First-principles data

At the PBEsol level, zinc-blende CdSe in F-43m (at 2 GPa) shows a Voigt–Reuss–Hill shear modulus of 14.05 GPa, an E_Hill of 39.16 GPa, a second-order elastic constant C11 of 71.52 GPa, a second-order elastic constant C12 of 56.23 GPa and a second-order elastic constant C44 of 21.09 GPa. Experimentally, CdSe (F-43m) has a Young's modulus of 53 GPa (film, on GaSb (211)B substrate, nanoindentation). Experimentally, CdSe (P63mc) at ambient pressure has a shear modulus of 15 GPa (polycrystal, 298 K).